First-principles data

Crystal, Space group, System, Functional, Remark, Energy referenced to the solution from a parallel initial spin alignment [meV per Co atom]
orthorhombic MoCoPt2, #25, 90° spiral spin structure, HSE06, doubtful, 12.60